Calculated properties

Sc-substituted wurtzite GaN (41.7% cation-site substitution), zero pressure, one Ga28Sc20N48 SQS / r2SCAN+rVV10 / mean Z* of Ga normal to the c axis 2.74 e / mean c-axis Born effective charge of Ga 2.83 e / mean Z* of Sc normal to the c axis 3.04 e / mean c-axis Born effective charge of Sc 3.28 e / mean Z* of N normal to the c axis -2.87 e / mean c-axis Born effective charge of N -3.02 e
Mg-Sn co-doped wurtzite GaN with 4.17% Mg and 4.17% Sn on the cation sites, zero pressure, one Ga44Mg2Sn2N48 SQS / r2SCAN+rVV10 / mean Z* of Ga normal to the c axis 2.64 e / mean c-axis Born effective charge of Ga 2.77 e / mean Z* of Mg normal to the c axis 1.87 e / mean c-axis Born effective charge of Mg 1.96 e / mean Z* of Sn normal to the c axis 3.23 e / mean c-axis Born effective charge of Sn 3.42 e
Li-Ta co-doped wurtzite GaN with 12.5% Li and 12.5% Ta on the cation sites, zero pressure, one Ga36Li6Ta6N48 SQS / r2SCAN+rVV10 / mean Z* of Ga normal to the c axis 2.73 e / mean c-axis Born effective charge of Ga 2.87 e / mean Z* of Ta normal to the c axis 3.96 e / mean c-axis Born effective charge of Ta 5.09 e / mean Z* of Li normal to the c axis 0.94 e / mean c-axis Born effective charge of Li 1.00 e
Ga0.75Sc0.25N (wurtzite), O content 6.25% of anion sites, compensating cation vacancies 2.08% of cation sites, zero pressure, one Ga35Sc12N45O3 SQS / r2SCAN+rVV10 / mean Z* of Ga normal to the c axis 2.69 e / mean c-axis Born effective charge of Ga 2.77 e / mean Z* of Sc normal to the c axis 3.05 e / mean c-axis Born effective charge of Sc 3.35 e / mean Z* of N normal to the c axis -2.76 e / mean c-axis Born effective charge of N -2.85 e
Ge-substituted wurtzite GaN (cation-site fraction 6.25%) with compensating cation vacancies (cation-site fraction 2.08%), zero pressure, one Ga44Ge3N48 SQS / r2SCAN+rVV10 / mean Z* of Ga normal to the c axis 2.64 e / mean c-axis Born effective charge of Ga 2.78 e / mean Z* of Ge normal to the c axis 3.12 e / mean c-axis Born effective charge of Ge 3.22 e / mean Z* of N normal to the c axis -2.62 e / mean c-axis Born effective charge of N -2.75 e
Sc-substituted wurtzite GaN (41.7% cation-site substitution), (0001) film, equibiaxial strain -1%, one SQS realization, cell contents Ga28Sc20N48 / r2SCAN+rVV10 / mean Z* of Ga normal to the c axis 2.73 e / mean c-axis Born effective charge of Ga 2.82 e / mean Z* of Sc normal to the c axis 3.05 e / mean c-axis Born effective charge of Sc 3.24 e / mean Z* of N normal to the c axis -2.86 e / mean c-axis Born effective charge of N -3.00 e
In-substituted wurtzite GaN (33.3% cation-site substitution), (0001) film, equibiaxial strain +1%, one SQS realization, cell contents Ga32In16N48 / r2SCAN+rVV10 / mean Z* of Ga normal to the c axis 2.71 e / mean c-axis Born effective charge of Ga 2.81 e / mean Z* of In normal to the c axis 2.79 e / mean c-axis Born effective charge of In 2.98 e / mean Z* of N normal to the c axis -2.74 e / mean c-axis Born effective charge of N -2.87 e
polar orthorhombic (space group No. 29) Hf0.5Zr0.5O2 co-substituted with Ga (6.25% of cation sites) and Sc (6.25% of cation sites) plus compensating O-site vacancies (3.12% of O sites), zero pressure, one Hf14Zr14Ga2Sc2O62 SQS / r2SCAN+rVV10 (remark: a more distorted form of the stress-free polar phase is lower) / average transverse effective charge Z*_T of Ga 3.48 e / average transverse effective charge Z*_T of Hf 5.17 e / average transverse effective charge Z*_T of Zr 5.26 e / average transverse effective charge Z*_T of Sc 3.94 e / average transverse effective charge Z*_T of O -2.60 e
wurtzite GaN with P on 4.17% of the anion sites, stress-free, Ga48P2N46 cell / r2SCAN+rVV10 / mean Z* of Ga normal to the c axis 2.64 e / mean c-axis Born effective charge of Ga 2.79 e / mean Z* of N normal to the c axis -2.68 e / mean c-axis Born effective charge of N -2.81 e / mean Z* of P normal to the c axis -1.57 e / mean c-axis Born effective charge of P -2.14 e
Zn-Ta co-doped wurtzite GaN with 8.33% Zn and 4.17% Ta on the cation sites, zero pressure, one Ga42Zn4Ta2N48 SQS / r2SCAN+rVV10 / mean Z* of Ga normal to the c axis 2.67 e / mean c-axis Born effective charge of Ga 2.80 e / mean Z* of Zn normal to the c axis 1.90 e / mean c-axis Born effective charge of Zn 1.99 e / mean Z* of Ta normal to the c axis 3.61 e / mean c-axis Born effective charge of Ta 4.16 e
wurtzite GaN with Zn on 6.25% of the cation sites and Mo on 2.08% of the cation sites, stress-free, one quasi-random Ga44Zn3MoN48 cell / r2SCAN+rVV10 / mean Z* of Ga normal to the c axis 2.67 e / mean c-axis Born effective charge of Ga 2.80 e / mean Z* of Zn normal to the c axis 1.91 e / mean c-axis Born effective charge of Zn 2.03 e / mean Z* of Mo normal to the c axis 3.43 e / mean c-axis Born effective charge of Mo 4.59 e
Gd-substituted wurtzite GaN (8.33% cation-site substitution), (0001) film, equibiaxial strain +2%, one SQS realization, cell contents Ga44Gd4N48 / r2SCAN+rVV10 / mean Z* of Ga normal to the c axis 2.69 e / mean c-axis Born effective charge of Ga 2.79 e / mean Z* of Gd normal to the c axis 3.14 e / mean c-axis Born effective charge of Gd 3.58 e / mean Z* of N normal to the c axis -2.73 e / mean c-axis Born effective charge of N -2.86 e
Ga-substituted m-phase ZrO2 (P21/c) with a Ga cation fraction of 6.25% and a compensating O-vacancy fraction of 1.56%, polar-phase (001) in-plane lattice, ε_∥ = -3%, this phase in its lowest-energy epitaxial orientation, single quasirandom Zr30Ga2O63 supercell / r2SCAN+rVV10 / average transverse effective charge Z*_T of Ga 3.51 e / average transverse effective charge Z*_T of Zr 5.28 e / average transverse effective charge Z*_T of O -2.63 e
wurtzite GaN with Er on 4.17% of the cation sites, stress-free, one quasi-random Ga46Er2N48 cell / r2SCAN+rVV10 / mean Z* of Ga normal to the c axis 2.64 e / mean c-axis Born effective charge of Ga 2.77 e / mean Z* of Er normal to the c axis 2.99 e / mean c-axis Born effective charge of Er 3.27 e / mean Z* of N normal to the c axis -2.66 e / mean c-axis Born effective charge of N -2.79 e
wurtzite GaN with In on 8.33% of the cation sites, (0001) film at 0% biaxial strain, one quasi-random Ga44In4N48 cell / r2SCAN+rVV10 / mean Z* of Ga normal to the c axis 2.65 e / mean c-axis Born effective charge of Ga 2.78 e / mean Z* of In normal to the c axis 2.75 e / mean c-axis Born effective charge of In 2.91 e / mean Z* of N normal to the c axis -2.66 e / mean c-axis Born effective charge of N -2.79 e
Mg-Zr co-doped wurtzite GaN with 8.33% Mg and 8.33% Zr on the cation sites, zero pressure, one Ga40Mg4Zr4N48 SQS / r2SCAN+rVV10 / mean Z* of Ga normal to the c axis 2.66 e / mean c-axis Born effective charge of Ga 2.79 e / mean Z* of Mg normal to the c axis 1.87 e / mean c-axis Born effective charge of Mg 2.09 e / mean Z* of Zr normal to the c axis 3.83 e / mean c-axis Born effective charge of Zr 4.27 e